First-principles data

Formula & Method & Remark & lg(k_des/s⁻¹) at T = 200 °C & lg(k_des/s⁻¹) at T = 300 °C & lg(k_des/s⁻¹) at T = 400 °C \\
\hline
Pt(CH3)3Cp adsorbed on Pt(111) & detailed balance with unit sticking on r²SCAN+rVV10//rev-vdW-DF2 & the same calculation in rev-vdW-DF2 missed its lab check on binding energies & 0.8 & 3.8 & 5.8 \\
HI surface species on a Ni2Al3(10-11) slab with aluminum termination & detailed balance with unit sticking on r²SCAN+rVV10//rev-vdW-DF2 & the same calculation in rev-vdW-DF2 missed its lab check on binding energies; some starts fell apart, so it may be short-lived & 10.6 & 11.2 & 11.7 \\
CF4 on Rh(100) & detailed balance with unit sticking on r²SCAN+rVV10//rev-vdW-DF2 & the same calculation in rev-vdW-DF2 missed its lab check on binding energies & 12.5 & 12.8 & 12.9 \\
atomic I adsorbed on Al/Cu-terminated θ-CuAl2(101) & detailed balance with unit sticking on rev-vdW-DF2 & this method missed its lab check on binding energies & -16.1 & -10.9 & -7.2 \\